Calculated properties

Al6P2SbAs3 in #8 / DFT (PBE) / ΔH_mix relative to Al3PAs2 (Cm) and Al3PSb2 (Cm) 14.37 meV per atom